Simulation summary

## K2PbNiO4 in C2
r2SCAN+U shifted to the HSE06 gap results
computed absorption threshold measured from the band-gap energy: 0.16 eV
photon energy at which the direct absorption coefficient reaches 10 μm⁻¹: 2.86 eV
absorption coefficient at 589 nm from direct transitions: 3.0 per μm
η_max of an ideal 0.5 μm thick solar cell (direct transitions only): 22.0 %

## LiCa2ScTe4 in P2/m
r2SCAN+rVV10 shifted to the HSE06 gap results
computed absorption threshold measured from the band-gap energy: 0.65 eV
photon energy at which the direct absorption coefficient reaches 10 μm⁻¹: 2.52 eV
absorption coefficient at 589 nm from direct transitions: 0.74 per μm
η_max of an ideal 0.5 μm thick solar cell (direct transitions only): 18.8 %

## KPbBr3 in R3c
r2SCAN shifted to the HSE06 gap with spin–orbit coupling results
computed absorption threshold measured from the band-gap energy: 0.07 eV
photon energy at which the direct absorption coefficient reaches 10 μm⁻¹: 3.04 eV
absorption coefficient at 589 nm from direct transitions: 0.00 per μm
η_max of an ideal 0.5 μm thick solar cell (direct transitions only): 17.4 %

## AgMnAs2O7 in C2
r2SCAN+U shifted to the HSE06 gap results
computed absorption threshold measured from the band-gap energy: 0.38 eV
photon energy at which the direct absorption coefficient reaches 10 μm⁻¹: 1.90 eV
absorption coefficient at 589 nm from direct transitions: 35 per μm
η_max of an ideal 0.5 μm thick solar cell (direct transitions only): 17.5 %

## K5AtO6 in C2/m
r2SCAN shifted to the HSE06 gap results
computed absorption threshold measured from the band-gap energy: 0.57 eV
photon energy at which the direct absorption coefficient reaches 10 μm⁻¹: 3.61 eV
absorption coefficient at 589 nm from direct transitions: 0.00 per μm
η_max of an ideal 0.5 μm thick solar cell (direct transitions only): 3.2 %

## BaSrCu2Se2F2 in P4mm
r2SCAN shifted to the HSE06 gap results
computed absorption threshold measured from the band-gap energy: 0.05 eV
photon energy at which the direct absorption coefficient reaches 10 μm⁻¹: 3.49 eV
absorption coefficient at 589 nm from direct transitions: 0.00 per μm
η_max of an ideal 0.5 μm thick solar cell (direct transitions only): 10.7 %

## K5BaNbP4 in Cc
r2SCAN+rVV10 shifted to the HSE06 gap results
computed absorption threshold measured from the band-gap energy: 0.15 eV
photon energy at which the direct absorption coefficient reaches 10 μm⁻¹: 2.28 eV
absorption coefficient at 589 nm from direct transitions: 5.0 per μm
η_max of an ideal 0.5 μm thick solar cell (direct transitions only): 21.4 %

## BaCaMgBi2 in Cmc21
r2SCAN+rVV10 shifted to the HSE06 gap results
computed absorption threshold measured from the band-gap energy: 0.67 eV
photon energy at which the direct absorption coefficient reaches 10 μm⁻¹: 1.96 eV
absorption coefficient at 589 nm from direct transitions: 19 per μm
η_max of an ideal 0.5 μm thick solar cell (direct transitions only): 12.2 %

## Y4AgBiS8 in R3m
r2SCAN shifted to the HSE06 gap with spin–orbit coupling results
computed absorption threshold measured from the band-gap energy: 0.05 eV
photon energy at which the direct absorption coefficient reaches 10 μm⁻¹: 3.00 eV
absorption coefficient at 589 nm from direct transitions: 0.00 per μm
η_max of an ideal 0.5 μm thick solar cell (direct transitions only): 9.4 %

## Ca2CeCl8 in C2/m
r2SCAN+rVV10 shifted to the HSE06 gap results
computed absorption threshold measured from the band-gap energy: 0.19 eV
photon energy at which the direct absorption coefficient reaches 10 μm⁻¹: 3.25 eV
absorption coefficient at 589 nm from direct transitions: 0.00 per μm
η_max of an ideal 0.5 μm thick solar cell (direct transitions only): 13.6 %

## In6S7 in P21/m
r2SCAN shifted to the HSE06 gap results
computed absorption threshold measured from the band-gap energy: 0.39 eV
photon energy at which the direct absorption coefficient reaches 10 μm⁻¹: 2.48 eV
absorption coefficient at 589 nm from direct transitions: 3.4 per μm
η_max of an ideal 0.5 μm thick solar cell (direct transitions only): 18.2 %

## RbPtPaSe3 in Cmcm
r2SCAN+rVV10 shifted to the HSE06 gap results
computed absorption threshold measured from the band-gap energy: 0.25 eV
photon energy at which the direct absorption coefficient reaches 10 μm⁻¹: 2.10 eV
absorption coefficient at 589 nm from direct transitions: 10 per μm
η_max of an ideal 0.5 μm thick solar cell (direct transitions only): 25.9 %